[B2GP-PLYP-D3(BJ)//ωB97X-D3(BJ)] gas-phase ion-pair formation e⁻ + MoCp(CO)(NO) → Mo(CO)(NO)⁺ + Cp⁻ + e⁻ (remark: not checked against measurements; the double hybrid and the other functionals disagree): thermodynamic threshold (T = 0 K) = 10.98 eV